Simulation summary

Task: estimate the r²SCAN result for the (110) surface plane of ZrCu2Zn (Fm-3m).
Answer: work function 3.99 eV

Q: What does r²SCAN give for the (11-20) surface plane of Ti3Cu4Al2 (P-3m1)?
A: The work function is 4.33 eV.

Task: estimate the r²SCAN result for the (010) surface plane of Sc4HfN5 (Immm).
Answer: work function 2.29 eV

Q: What does GGA-PBEsol give for the (001) surface plane of ZrTaN (P4/nmm)?
A: The work function is 3.06 eV.

Task: estimate the r²SCAN result for the (211) surface plane of Ti6CN2 (P4_2/mnm).
Answer: work function 3.41 eV

Task: estimate the r²SCAN result for the (001) surface plane of Sc2TiAs2 (P4/nmm).
Answer: work function 4.10 eV

Task: estimate the r2SCAN+rVV10 result for the (100) surface plane of Nb2Te2Se (C2/m).
Answer: work function 4.62 eV

Task: estimate the r²SCAN result for the (332) surface of Zr4PdGa (I422).
Answer: work function 3.94 eV

Task: estimate the r²SCAN result for the (081) surface plane of Ta3Nb2B6 (Cmmm).
Answer: work function 4.60 eV

When Nb3B4 (Immm) is measured, the work function is 3.89 eV (298 K).
Q: What does r²SCAN give for the (001) surface plane of Nb3B4 (Immm)?
A: The work function is 3.94 eV.

Task: estimate the r²SCAN result for the (102) surface plane of ZrCuSi (Pnma).
Answer: work function 3.86 eV

Q: What does r²SCAN give for the (111) surface plane of TmNiSi2 (Cmcm) (without spin polarization)?
A: The work function is 4.31 eV.

Q: What does r²SCAN give for the (100) surface of MgNbFe4 (F-43m)?
A: The work function is 3.91 eV.

Task: estimate the r2SCAN+rVV10 result for the (102) surface plane of ThMo2Ge2C (P4/mmm).
Answer: work function 4.07 eV

Task: estimate the r²SCAN result for the (023) surface of Sc4SiS2 (Cmcm).
Answer: work function 3.14 eV

Task: estimate the r²SCAN result for the (001) surface plane of Co5Al4Si (P4/mmm).
Answer: work function 4.71 eV

Task: estimate the r²SCAN result for the (012) surface plane of TiMoN2 (Pmmn).
Answer: work function 4.40 eV

Q: What does r2SCAN+rVV10 give for the (010) surface plane of LaTiBi3 (Pbcm)?
A: The work function is 4.12 eV.

Task: estimate the r²SCAN result for the (0001) surface plane of Fe3GaGe2 (P6/mmm).
Answer: work function 5.09 eV

Q: What does r2SCAN+rVV10 give for the (021) surface plane of CaPtGa4 (Cmcm)?
A: The work function is 3.58 eV.

Task: estimate the r²SCAN result for the (001) surface plane of ScMg2Pt (Cmcm).
Answer: work function 3.15 eV

Task: estimate the r²SCAN result for the (101) surface plane of CaPdSn (Pnma).
Answer: work function 3.04 eV

Q: What does r²SCAN give for the (001) surface of La3Ru (Pnma)?
A: The work function is 2.98 eV.

In the lab, HfSi2 (Cmcm) shows a work function of 4.51 eV (298 K).
Task: estimate the r²SCAN result for the (131) surface plane of ZrSi2-type HfSi2.
Answer: work function 4.40 eV